Calculated properties

Calculations on cyclo[C(CCH)CCHCHCHCH]* fragmentation to cyclo[CCCHCHCHCH]* + CHC* on the (10-15) surface of ruthenium with RPBE//rev-vdW-DF2 (remark: not checked against measurements) yield an energy change of the surface reaction, each species adsorbed on its own of -0.23 eV.